Computed values

1. C diffusion along the Σ3 (111)[1-10] symmetric tilt grain boundary in bcc W: DFT-r2SCAN (remark: this method missed its lab check) segregation energy referenced to the solute's lowest-energy site in bulk W (negative values favor segregation) -3.19 eV